First-principles data

At the PBEsol on rescaled r²SCAN geometries level, He bound to the Al vacancy in IrAl (Pm-3m, No. 221) (He next to 8 Ir and 6 Al, including the vacancy's formation, He taken from He gas, removed Al referred to the pure element) (remark: not checked against measurements; the real crystal is probably full of vacancies, unlike this ideal one) shows a solution energy (without zero-point energy) of 3.10 eV and a solution energy (with zero-point energy from r2SCAN) of 3.20 eV. According to DFT (r2SCAN), an In atom (bonded to 5 O at 2.03 to 2.35 Å) in a-InGaZnO (In:Ga:Zn = 3:1:1) (defect-free, quenched sample 8) (remark: such values missed their lab check, which had only other elements; a learned potential made the glass) has a quadrupole coupling C_Q of ¹¹⁵In of 291 MHz and a field-gradient asymmetry η of 0.74. According to hybrid DFT (HSE06), a Hf–Ga defect pair (HfAl–GaAl) in wurtzite AlN (P63mc, No. 186) (charge 0, spin 1/2, about C1 symmetry, nucleus: Al with 4 N at 1.87 to 1.90 Å, 5.33 Å from the atom with the most spin) has a quadrupole coupling eQVzz/h of ²⁷Al of 2.27 MHz, a field-gradient asymmetry η of 0.57, a net spin on the atom (in its Voronoi cell) of 0.008 electrons, a net s spin on the atom (in its PAW sphere) of 0.003 electrons, a net p spin on the atom (in its PAW sphere) of 0.003 electrons and a net d spin on the atom (in its PAW sphere) of 0.001 electrons. According to optB88-vdW//rev-vdW-DF2, SiHI2* on Si-terminated tetragonal MoSi2(112) with Cl* preadsorbed at 8.1 nm⁻² (1.24 nm² cell) (remark: the same calculation in rev-vdW-DF2 missed its lab check on clean surfaces; the surface itself rearranges; the layer rearranges into a higher form than its reference, and a lower one may exist; the layer has a lower arrangement that the search missed; may include a further rebuilding of the surface) has a formation energy (against HI(g), SiH4(g) and H2(g)) of -1.11 eV. At the hybrid DFT (HSE06) level, a N–F defect pair (NO–FO) in Si2N2O (Cmc21, No. 36) (in its lowest form at each charge) (remark: not checked against measurements) shows a lowest principal value of the elastic dipole (positive if it expands the crystal) (charge 0) of 1.3 eV, a middle principal value of the elastic dipole (positive if it expands the crystal) (charge 0) of 3.1 eV and a highest principal value of the elastic dipole (positive if it expands the crystal) (charge 0) of 5.5 eV. According to r²SCAN+rVV10//rev-vdW-DF2, CO* elimination from Rh(acac)(CO)2* to Rh(acac)(CO)* on Rh(211) precovered by 7.9 O per nm² (1.78 nm² cell, acac: acetylacetonate) (remark: the same calculation in rev-vdW-DF2 missed its lab check on clean surfaces' barriers; the slab's lower magnetic state isn't used) has an energy of the transition state relative to the gas-phase reactant of -1.46 eV. According to r²SCAN on HSE06 geometries, an O–Ga defect pair (OC–GaSi) in 4H-SiC (P63mc, No. 186) (4H polytype, charge 0, spin 1/2, on the hexagonal site of Si and the quasi-cubic site of C, about C1 symmetry) has a net spin on all the C atoms of 0.19 electrons, a net spin on all the Ga atoms of 0.03 electrons, a net spin on all the O atoms of 0.10 electrons and a net spin on all the Si atoms of 0.68 electrons. At the DFT (r2SCAN) level, the 16 O atoms (those within 4 Å of the defect) at an O vacancy holding one H (charge -1; as H on metal; the missing O was bonded to 1 In and 2 Ga; nearest metals In at 1.8 Å, Ga at 1.8 Å, Ga at 2.4 Å, Zn at 2.8 Å and In at 2.9 Å) in a-InGaZnO (In:Ga:Zn = 2:3:1) (remark: not checked against measurements; a learned potential made the glass; metals trap two of the electrons, and in HSE06 such forms are almost never as stable as charge +1; without the cell's charged background, about 0.2 eV higher per unit of positive charge) shows a mean initial-state O 1s binding-energy shift (relative to the same atoms without the defect) of -0.14 eV.